Calculated properties

With MS-PBEl, we obtain for a neutral C monovacancy (site 2 of 3) in CrHfCN (P3m1) (48-atom supercell) a mean density of states in a window of roughly ±0.4 eV centred on E$_{F}$ of 0.231 states/eV per atom, a spin polarisation of the electronic states near the Fermi level of 19.57 %, a total spin moment per cell of 31.99 μ_B and a maximum spin magnetic moment on a single atom of 2.707 μ_B. With HSE06, we obtain for the (10-10) surface of Cd3S2Te (P63mc) (3.7 Å film) a calculated minimum direct band gap of 2.222 eV. With HSE06, we obtain for Ge-site Bi in willemite-type Zn$_{2}$GeO$_{4}$ (substitution level 1/6) (remark: doubtful: it includes the strain energy of another functional's geometry) a substitutional energy of 4.33 eV. Calculations on MgHg$_{2}$Zn$_{2}$S$_{5}$ (R3m) with WC yield a calculated width of the largest electronic gap close to E$_{F}$ of 0.761 eV and a calculated E$_{LUMO}$ − E$_{HOMO}$ of 0.761 eV. With r2SCAN+rVV10, we obtain for a (110) slab of VFeGa (I4mm) (18.1 Å thick film) a WF of 4.80 eV. Calculations on a (001)-oriented slab of CoSe$_{2}$ (thickness ≈ 10 Å, Te substituted for the outermost Se) with HSE06 yield a WF of 5.40 eV. Calculations on a (010) slab of Pd$_{2}$Ni$_{3}$GeSi$_{3}$ (Amm2) (16.1 Å thick film) with HSEsol yield a mean density of states in a window of roughly ±0.2 eV centred on E$_{F}$ of 0.356 states/eV per atom. With HSEsol, we obtain for the (100) surface of CaTiF6 (C2/m) (12.3 Å film) (remark: doubtful: it includes the strain energy of another functional's geometry) a surface formation energy of 0.32 J/m^2.